First-principles data

* Sr2ZrGeO6 (space group Fm-3m): r²SCAN energy of formation -3.05 eV per atom
* ordered In₀.₂Ga₀.₈As₀.₈P₀.₂ (space group No. 82): r²SCAN energy of formation -0.44 eV per atom
* ordered RbAlSe₁.₅S₀.₅ (space group No. 15): HSEsol energy of formation -1.33 eV per atom
* titanium cobalt germanide (TiCoGe) (space group No. 62): r²SCAN energy of formation -0.57 eV per atom
* KAg(CO₃)F (space group No. 46): r²SCAN energy of formation -1.53 eV per atom
* BeCrO4 (space group I-4): r2SCAN+U energy of formation -2.04 eV per atom
* Sr2Cu(OH)6 (space group P21/c): r²SCAN energy of formation -1.65 eV per atom
* BaCaAg2Bi2 (space group P-3m1): HSE06+D3 energy of formation -0.76 eV per atom